## intermetallic NbRu6Al5 in Immm, no. 71, (001) face, 6.4 Å thick film
HSE06 results
remark: doubtful: it includes the strain energy of another functional's geometry
surface formation energy: 2.46 J m-2

## L12 Ni3Ge, Sn_{Ge} defect, 1 out of 8
LDA results
average DOS within approximately ±0.4 eV of the Fermi level: 0.716 states/eV per atom

## cobalt palladium antimonide CoPdSb2 in P-3m1, no. 164
PBEsol results
E_form: -0.32 eV/atom

## K2O6ICl in Pm
HSE06@PBE results
computed band gap Eg: 4.98 eV

## HfZrTi2N4 in R-3m, neutral Zr-on-Ti antisite, 32-atom cell
r2SCAN results
average DOS within approximately ±0.4 eV of the Fermi level: 0.368 states/eV per atom

## ordered GeTe0.75S0.25Se in P1, no. 1
rev-vdW-DF2 results
me*: 0.68 mₑ

## rhombohedral BaBiO3
AM05 results
computed energy separation between the highest filled and lowest empty states: 0.199 eV

## NbW3S3Se5 in P3m1, no. 156
GFN1-xTB (tight binding) results
remark: doubtful: it relaxed to a cell whose proportions differ from the given one's by over 8%
average DOS within approximately ±0.4 eV of the Fermi level: 0.356 states/eV per atom

## intermetallic Mn2CoNi in I-4m2, no. 119, (100) face, 5.2 Å thick film
PBEsol results
remark: doubtful
mean NN distance: 2.376 angstrom
z_max − z_min of the slab's atomic positions: 3.582 angstrom
shortest interatomic distance d_min: 2.330 angstrom

## ordered Cd0.6Hg0.2Zn0.2S in R3m, no. 160
PBEsol results
E_form: -0.57 eV/atom

## Al6Te5Se, sheet
PBEsol results
remark: doubtful
electron affinity (EA): 3.33 eV

## aluminum telluride Al2Te3 in I4_1md, no. 109, Si_{Al} defect, 1 out of 12
r2SCAN+rVV10 results
remark: doubtful: the run may have ended in a false, metastable or unconverged electronic or spin state
total magnetization of the cell: 0.333 μ_B
largest atomic spin magnetic moment: 0.063 μ_B

## intermetallic Pt3Pd7 in C2/m, no. 12
PBEsol results
lowest ω_opt(Γ) (< 0 if imaginary): 69.14 cm⁻¹

## ordered In0.75Al0.25As0.25Sb0.75 in Cm, no. 8
r2SCAN results
mean atomic volume: 32.1 Å^3/atom

## intermetallic CaMgY2, thin (110)-oriented layer, thickness ≈ 8 Å, indices referred to the ordered cell, Na substituted for the outermost Ca
PBEsol results
average DOS within approximately ±0.2 eV of the Fermi level: 1.378 states/eV per atom

## silver tin antimonide Ag6SnSb in P4/mmm, no. 123, neutral Vac_{Sb} defect, 32-atom host supercell, chemical potentials taken from the elemental phases
r2SCAN results
formation energy E_f: 0.89 eV

## La6PAs5 in C2/m, no. 12, (010) face, 6.5 Å thick film
PBEsol results
average DOS within approximately ±0.2 eV of the Fermi level: 0.579 states/eV per atom

## Cs2PbSbH in P2_1/m, no. 11, (010) face, 13.9 Å thick film
r2SCAN+rVV10 results
IP: 2.68 eV

## hafnium gallium carbide Hf2GaC in R-3m, no. 166, neutral Vac_{Ga} defect, 28-atom host supercell, chemical potentials taken from the elemental phases
PBEsol results
formation energy E_f: 2.36 eV

## Mn2PtNi5 in Pbam, neutral Pt vacancy, 32-atom cell, from the pure elements
WC results
remark: doubtful: it includes the strain energy of another functional's geometry
formation energy E_f: 2.85 eV

## Mg3Y3IrCuZn in P3, no. 143, neutral Mg_{Y} defect, 27-atom host supercell, chemical potentials taken from the elemental phases
HSE06 results
remark: doubtful: it includes the strain energy of another functional's geometry
formation energy E_f: 0.93 eV

## titanium niobium molybdenum nitride TiNbMo2N4 in P-6m2, no. 187, (11-20) face, 4.3 Å thick film
PBEsol results
computed band gap Eg: 0.00 eV

## TaRh2 in Cmmm, (010) surface, 11.9 Å film
r2SCAN results
mean NN distance: 2.678 angstrom
z_max − z_min of the slab's atomic positions: 9.903 angstrom
shortest interatomic distance d_min: 2.629 angstrom

## CuAsO2 in C2, no. 5
r2SCAN results
mean atomic volume: 14.7 Å^3/atom

## intermetallic Ti4Nb4Zn in I4/mmm, no. 139, (100) face, 14.0 Å thick film
r2SCAN results
surface formation energy: 2.17 J m-2

## sodium neodymium oxide NaNdO2 in I4_1/amd, no. 141, (001) face, 5.3 Å thick film
HSE06 results
remark: doubtful
computed band gap Eg: 3.02 eV

## ordered In0.625Ga0.375Se0.875S0.125 in P1, no. 1, Cd_{Ga} defect (site 2 of 3), 1 out of 6
MS-B86bl results
remark: doubtful: the moment doesn't fit the electron count, so bands are partly filled on this k-mesh
total magnetization of the cell: 0.562 μ_B
largest atomic spin magnetic moment: 0.035 μ_B

## W2S3Te in Cm
r2SCAN+D3(BJ) results
me*: 0.50 mₑ

## LiF2H in R-3m, no. 166, (10-10) face, 4.3 Å thick film
vdW-DF2 results
electron affinity (EA): 2.35 eV

## magnesium zinc oxide Mg5ZnO6 in R32, no. 155
r2SCAN results
computed max. energy gap near EF: 3.395 eV
computed energy separation between the highest filled and lowest empty states: 3.395 eV

## intermetallic ZrRh5Al4, thin (101)-oriented layer, thickness ≈ 9 Å, indices referred to the ordered cell, In substituted for the outermost Al
PBEsol results
work function: 4.02 eV

## MnPtCo2Ni4B8 in Cm, no. 8
PBEsol results
average DOS within approximately ±0.4 eV of the Fermi level: 0.419 states/eV per atom